An O atom (bonded to 1 In, 1 Ga and 1 Zn; 2.22 Å from the defect) at interstitial H (charge +1; as a hydroxyl; nearest metals In at 2.6 Å, In at 2.7 Å, Zn at 2.9 Å, In at 3.2 Å and In at 3.3 Å) in amorphous In-Ga-Zn-O (In:Ga:Zn = 4:2:3) was studied in LAK on r²SCAN geometries (remark: such values missed their lab check; a learned potential made the glass; the sign means little, as η is near 1), where its ¹⁷O quadrupole coupling constant (C_Q) equals -3.50 MHz.
Within ωB97X-D3(BJ), gaseous WF3Cl⁺ (doublet, cation of: chlorotrifluorotungsten) is found to have a ZPE correction of 0.229 eV, an ω_min (harmonic) of 118 1/cm and a maximum harmonic vibrational wavenumber of 804 1/cm.